Simulation summary

- FeCoNi (space group P3m1): EAM (force field) atomic volume 11.3 Å³/atom
- RuIrO4 (space group Cmmm), (010)-plane biaxial strain: -2.4%: MACE-MPA-0 (machine-learned potential) atomic volume 10.7 Å³/atom